{"compound": "ZrNbV₄", "space_group": "Cm, #8", "method": "r2SCAN", "ρ [g/cm³]": 6.820, "mean NN distance [Å]": 2.647, "a-axis length [Å]": 10.35, "unit-cell edge length b [Å]": 10.16, "c-axis lattice parameter [Å]": 8.750, "cell angle beta (conventional cell) [°]": 124.8}
{"compound": "RuNi3Co3Al", "space_group": "R3m", "method": "r2SCAN", "ρ [g/cm³]": 8.634, "mean NN distance [Å]": 2.414, "a-axis length [Å]": 4.037, "c-axis lattice parameter [Å]": 19.66, "average nearest-neighbor distance at the 14-coordinate Co site [Å]": 2.635}
{"compound": "Ir₇Co", "space_group": "I4/mmm, #139", "method": "PBEsol", "ρ [g/cm³]": 21.27, "mean NN distance [Å]": 2.686, "a-axis length [Å]": 5.371, "c-axis lattice parameter [Å]": 7.600, "average nearest-neighbor distance at the 12-coordinate Ir site [Å]": 2.686}
{"compound": "Ag3SO3F3", "space_group": "R3", "method": "r2SCAN", "ρ [g/cm³]": 4.645, "mean NN distance [Å]": 1.901, "a-axis length [Å]": 6.126, "c-axis lattice parameter [Å]": 15.20, "average nearest-neighbor distance at the 3-coordinate S site [Å]": 1.447}
{"compound": "Zr₂AgAuHg₄", "space_group": "Amm2, #38", "method": "r2SCAN", "ρ [g/cm³]": 13.20, "mean NN distance [Å]": 2.946, "a-axis length [Å]": 4.753, "unit-cell edge length b [Å]": 6.314, "c-axis lattice parameter [Å]": 10.81, "average nearest-neighbor distance at the 11-coordinate Hg site [Å]": 3.056}
{"compound": "cadmium silicon arsenide (CdSiAs₂)", "space_group": "Ama2, #40", "method": "r2SCAN", "ρ [g/cm³]": 4.924, "mean NN distance [Å]": 2.411, "a-axis length [Å]": 8.308, "unit-cell edge length b [Å]": 8.340, "c-axis lattice parameter [Å]": 11.31, "average nearest-neighbor distance at the 4-coordinate Si site [Å]": 2.428, "experiment": "CdSiAs2 (chalcopyrite, I-42d): density 5.12 g/cm³ (298 K, X-ray)"}
{"compound": "ScMn₂Al₄", "space_group": "I4/mmm, #139", "method": "r2SCAN", "ρ [g/cm³]": 4.011, "a-axis length [Å]": 6.498, "c-axis lattice parameter [Å]": 5.152, "average nearest-neighbor distance at the 9-coordinate Al site [Å]": 2.680}
{"compound": "ZnIn₈", "space_group": "I4/mmm, #139", "method": "PBEsol", "ρ [g/cm³]": 7.545, "mean NN distance [Å]": 3.176, "a-axis length [Å]": 9.844, "c-axis lattice parameter [Å]": 4.469, "average nearest-neighbor distance at the 12-coordinate Zn site [Å]": 3.183}
{"compound": "PdPt₃Si₄", "space_group": "P1̄, #2", "method": "r2SCAN", "ρ [g/cm³]": 11.13, "mean NN distance [Å]": 2.421, "a-axis length [Å]": 6.644, "unit-cell edge length b [Å]": 6.652, "c-axis lattice parameter [Å]": 6.965}
{"compound": "SrSe₂", "space_group": "Pnma, #62", "method": "PBEsol", "ρ [g/cm³]": 4.791, "a-axis length [Å]": 11.61, "unit-cell edge length b [Å]": 5.717}
{"compound": "HgZnO₂", "space_group": "I4₁/amd, #141", "method": "r2SCAN", "ρ [g/cm³]": 10.07, "mean NN distance [Å]": 2.099, "a-axis length [Å]": 4.583, "c-axis lattice parameter [Å]": 9.359, "average nearest-neighbor distance at the 6-coordinate Hg site [Å]": 2.426}
{"compound": "platinum(II,IV) oxide (Pt₃O₄)", "space_group": "Pm3̄n, #223", "system": "-1.5% uniaxial strain along [001]", "method": "r2SCAN", "ρ [g/cm³]": 12.29, "mean NN distance [Å]": 1.978, "shortest O–neighbor distance in the first coordination shell [Å]": 1.977, "d_max from O to its first coordination shell [Å]": 1.983, "mean ε_trans [%]": 0.531, "experiment": "unstrained Pt3O4 (cubic): density 12.3 g/cm³"}
{"compound": "CuAgAl₂S₃Te", "space_group": "P1, #1", "system": "P1 order with 50% unlike pairs", "method": "HSE06", "ρ [g/cm³]": 4.156, "mean NN distance [Å]": 2.319, "a-axis length [Å]": 6.828, "unit-cell edge length b [Å]": 6.876, "c-axis lattice parameter [Å]": 8.181}
{"compound": "Sr3MgZr4O12", "space_group": "P-42m", "method": "HSE06", "ρ [g/cm³]": 5.222, "mean NN distance [Å]": 2.162, "a-axis length [Å]": 5.695, "c-axis lattice parameter [Å]": 8.275, "average nearest-neighbor distance at the 4-coordinate Mg site [Å]": 2.322}
{"compound": "Mg₂Co₂Ga₃", "space_group": "C2/m, #12", "method": "r2SCAN", "ρ [g/cm³]": 5.879, "mean NN distance [Å]": 2.447, "a-axis length [Å]": 9.361, "unit-cell edge length b [Å]": 3.733, "c-axis lattice parameter [Å]": 6.634, "cell angle beta (conventional cell) [°]": 113.7}
{"compound": "AuFeClBr₃", "space_group": "P1, #1", "method": "PBEsol", "ρ [g/cm³]": 4.921, "mean NN distance [Å]": 2.305, "a-axis length [Å]": 5.804, "unit-cell edge length b [Å]": 5.828, "c-axis lattice parameter [Å]": 6.552, "average nearest-neighbor distance at the 4-coordinate Au site [Å]": 2.780}